First-principles data

crystal  symmetry  system  method  remark  surface energy per unit area [J/m^2]
Cd4RbAs3  R-3m  (11-20) slab, 8.9 Å slab  DFT-PBEsol  -  0.41
Hf2ReZn  Fm-3m  (110) surface, 6.9 Å film  DFT-PBEsol  -  2.10
hcp Hf  P6_3/mmc  (11-20) slab, 9.6 Å slab  DFT-PBE  -  1.84
Ga5P2As3  R3m  (11-20) surface, 6.0 Å film  DFT (LDA)  doubtful: it includes the strain energy of another functional's geometry  0.89